DFT results

## W (110), bare, MoO2Br2 adsorbed on a full inhibitor layer of (dimethylamino)trimethylsilane (bound by SiMe3(NMe2) → SiC5H14N* + ½ H2; 2.0 per nm²), less one molecule per cell,, in-plane cell area 1.48 nm²
r2SCAN+rVV10 results
d(Br_ads–W_surf), shortest: 2.66 Å
d(O_ads–W_surf), shortest: 1.87 Å
d(Mo_ads–W_surf), shortest: 2.57 Å
h(Mo) of the precursor above the uppermost heavy atom of the unperturbed layer: -2.5 Å
net Bader charge of the adsorbed molecule: -1.57 e